compound, symmetry, case, theory, remark, result
"metal–ferroelectric–metal stack (P4mm PbTiO₃ (001) film, RuAl (001) electrodes with Ru termination, short-circuited)", -, "16 cation planes thick, ending in TiO₂ below and PbO above, CsCl-type RuAl strained to fit the film, abrupt single-domain model", TASK on r2SCAN+rVV10 geometries, "not checked against measurements; the electrode is strained by up to 8.0%; carriers spilled into the film in r2SCAN+rVV10, so barriers and fields reflect a pinned band edge, not the interface; such voltages were far off in lab checks, mostly with the wrong sign", internal bias voltage at zero displacement field (top minus bottom electron barrier height) 0.15 V
the gas-phase ligand exchange NbF5 + SiCl(CH3)3 → NbClF4 + SiF(CH3)3, -, -, PBE0-D3(BJ)//ωB97X-D3(BJ), not checked against measurements, H(TS) − H(separated reactants) at 298 K on the singlet (S = 0) surface 46.2 kJ mol⁻¹
HfZrO₄, "Pc, No. 7", "substitutional Ti on the Hf site (Ti_{Hf}), M_tot = 1 μ_B at q = -1, M_tot = 2 μ_B at q = -2", DD-r2SCAN, the host also self-traps holes; such values missed their lab check, "Eem for hole capture at q = -2 (vertical, if radiative) 4.39 eV; vertical photoionization energy for hole emission from charge state -1 6.28 eV"
anatase TiO₂, -, "Y–H defect pair (Y_{Ti}–Hᵢ), Q = +1, S = 1/2, point group ~Cs", DD-PBE0 on HSE06 geometries, "a lower, rearranged state exists", integrated spin density summed over all H sites 0.00 electrons; integrated spin density summed over all O sites 1.05 electrons; integrated spin density summed over all Ti sites -0.05 electrons; integrated spin density summed over all Y sites 0.00 electrons
In-Ga-O in the amorphous phase (In:Ga at. ratio 1:1), -, "In atom (bonded to 6 O; 3.91 Å from the defect) at an O vacancy (charge 0; the missing O was bonded to 3 In and 1 Ga; nearest metals In at 1.7 Å, Ga at 1.8 Å, In at 2.2 Å, In at 2.6 Å and Ga at 3.0 Å)", r2SCAN, not checked against measurements; a learned potential made the glass; with the core hole its sign may differ, initial-state In 1s core-level binding energy shift relative to the In average in the defect-free film -0.36 eV; initial-state ΔBE(In 1s) vs. the same atom without the defect 0.15 eV
"a-InGaZnO₄ (low density, 4.75 g/cc)", -, "O atom (neighbours Ga at 1.81 Å (which has 3 O), Ga at 1.91 Å (4 O), In at 2.22 Å (5 O); 3.14 Å from the defect) at an O vacancy (charge +2; the missing O was bonded to 1 In and 1 Ga; nearest metals In at 2.4 Å, Ga at 2.5 Å, In at 3.0 Å, Ga at 3.3 Å and Zn at 3.3 Å)", r2SCAN with half a core hole, such values missed their lab check; a learned potential made the glass; includes a lasting rearrangement of the glass, "O K-edge XANES onset shift (same atom, with defect minus without) -0.24 eV; E_centroid(with defect) − E_centroid(without defect) for the same atom's O K-edge absorption -0.13 eV"
elementary step Si₃H₈* → SiH₃SiH₂* + SiH₃* on the Si-terminated tetragonal MoSi₂(112) slab bearing 14.5 F per nm², -, slab area 1.24 × 10⁻¹⁴ cm² per cell, harmonic transition-state theory on r2SCAN+rVV10//rev-vdW-DF2, "the same calculation in rev-vdW-DF2 missed its lab check on clean surfaces' barriers; the layer has a lower arrangement that the search missed; the surface itself rearranges; counts from the reactant's rearranged layer; may include a further rebuilding of the surface; no saddle, and the path may rise further", "log10 γ (reaction probability per gas-phase collision with the surface, no blocking by the layer, 300 °C) -22.0"
adsorbate-free GaP(110), -, "etch step CHF3(g) → CHF2 (on 1 P) + F (on 1 Ga) (CHF3 breaking its C-F bond), periodic surface cell, 1.25 nm² in area", transition-state theory on r2SCAN+rVV10, not checked against measurements, log10 of the reaction rate per free site (s⁻¹) from the gas at 1 Torr and 25 °C -13.4; log10 of the reaction rate per free site (s⁻¹) from the gas at 1 Torr and 250 °C -7.0; log10 of the reaction rate per free site (s⁻¹) from the gas at 1 Torr and 600 °C -3.3; log10 of the kinetic constant in s⁻¹ for the adsorbed molecule passing over the barrier at 25 °C -8.0; log10 of the kinetic constant in s⁻¹ for the adsorbed molecule passing over the barrier at 250 °C 0.3; log10 of the kinetic constant in s⁻¹ for the adsorbed molecule passing over the barrier at 600 °C 4.8
diamond-cubic Ge, "Fd-3m, No. 227", "Al–In defect pair (Al_{Ge}–In_{Ge}), M_tot = 1 μ_B at q = -1, M_tot = 0 μ_B at q = -2", r2SCAN, the pair isn't bound at some charges; such energies were too low in their lab check, "vertical photoionisation energy for electron release from charge state -2 0.21 eV; Eem for hole capture at q = -2 (vertical, if radiative) 0.24 eV; vertical photoionization energy for hole emission from charge state -1 0.42 eV"
HfSi₂, "Cmcm, No. 63", "isolated 3.89 nm thick (010) slab, atomic layers: 26, termination: Si on Hf (both faces), unrelaxed first interlayer spacing: 2.10 Å, temperature: 300 K, current direction: [001]", RPBE on rescaled r2SCAN geometries, not checked against measurements, "ballistic conductance normalised to width 20.5 G₀/nm; specific ballistic conductance Gb/A 0.404 ×10¹⁵ S/m²; per-area ballistic conductance ratio (G/A)/(G/A)_bulk 0.942; relative conductivity σ/σ_bulk (constant-τ approximation, same τ for both) 0.854"
[NiCl(H₂O)₅]²⁺/[NiCl(H₂O)₅]⁺ couple in aqueous solution, -, -, PBE0-D3(BJ)/SMD//B3LYP-D4 with 12 explicit outer waters, the method's mean absolute error on like measurements is 0.19 V, standard electrode potential vs SHE 2.59 V
the second intermediate in the aqueous cleavage of the Ge-O bond of Ge(OH)3-OSiH3 (a cluster model of SiGe's oxide) by water, -, "2 further explicit waters, in pure water, associative path; at this point: adduct", B3LYP-D4/C-PCM, -, Ge-O bond distance (bond to the leaving group) 1.883 angstrom